Calculated properties

| Formula | Space group | Method | Remark | Calculated optical band gap (G0W0-BSE) [eV] |
|---|---|---|---|---|
| C10F6N2Se | P2_1 | G0W0 with the Bethe-Salpeter equation (from r2SCAN) | estimated for the indirect exciton, with the direct one at 2.99 eV | 2.71 |
| Ca3F2Nb4O12 | R-3m | G0W0 with the Bethe-Salpeter equation (from r2SCAN) | estimated for the indirect exciton, with the direct one at 4.04 eV | 3.70 |